{"formula": "Li3Mg2ZnAs3", "sg": "I-4m2, no. 119", "xc": "r²SCAN", "calculated least direct gap [eV]": 1.21}